Calculated properties

[r2SCAN+DMFT at 600 K with a fixed double counting, paramagnetic] Fe5Mn (space group P63mc), double counting: fixed, bands: r2scan, kelvin: 600: paramagnet's gap by DMFT = 0.0 eV, paramagnet's largest lasting local moment along one axis by DMFT = 3.40 μB, largest instantaneous local moment along one axis by DMFT = 3.61 μB
[diffusion Monte Carlo on cohesion (with LDA's fixed nodes, against r2SCAN)] Cs3SiTe3 (space group C2/m): correction by diffusion Monte Carlo to the cohesive energy = 0.10 eV per atom
[r2SCAN+U] Cu6B12O25 (space group P1): volume = 9 Å³ per atom
[band alignment (HSE06, as a correction to r2SCAN+rVV10)] Ag2SiO3 (space group P212121), (011) surface, against: water (remark: about 0.8 eV more on a face of like energy): margin for making hydrogen at pH 7 by HSE06 = 0.05 eV